## AbA/BaB/AcA/BaB/AbA-stacked 5-layer MoS$_2$, anion positions in capital letters, lowest atomic plane first
rev-vdW-DF2 with spin-orbit coupling results
remark: not checked against measurements
VBM at Γ relative to the vacuum level above: -5.500 eV
layer 1 contribution to the VBM (layers counted from the bottom): 4 %
layer 2 contribution to the VBM (layers counted from the bottom): 24 %
layer 3 contribution to the VBM (layers counted from the bottom): 45 %
layer 4 contribution to the VBM (layers counted from the bottom): 24 %
layer 5 contribution to the VBM (layers counted from the bottom): 4 %

## 6-layer WSe$_2$ nanosheet in an AbA-BcB-CaC-AbA-BcB-CaC arrangement, anion positions in capital letters, lowest atomic plane first
optB86b-vdW results
remark: not checked against measurements
absolute VBM position (referenced to the vacuum above): -5.129 eV
conduction band edge E$_c$ relative to the vacuum level on the upper side: -4.132 eV

## 6-layer WS$_2$ nanosheet in an AbA-BcB-CaC-AbA-BcB-CaC arrangement, anion positions in capital letters, lowest atomic plane first
r2SCAN+rVV10 results
remark: not checked against measurements
VBM at Γ relative to the vacuum level above: -5.408 eV
layer 1 contribution to the VBM (layers counted from the bottom): 0.00 %
layer 2 contribution to the VBM (layers counted from the bottom): 2 %
layer 3 contribution to the VBM (layers counted from the bottom): 11 %
layer 4 contribution to the VBM (layers counted from the bottom): 31 %
layer 5 contribution to the VBM (layers counted from the bottom): 41 %

## 4-layer stack of BN in Ab Ca Ab Ba stacking, anion positions in capital letters, lowest atomic plane first
optB86b-vdW results
remark: not checked against measurements
absolute VBM position (referenced to the vacuum above): -5.911 eV
conduction band edge E$_c$ relative to the vacuum level on the upper side: -1.676 eV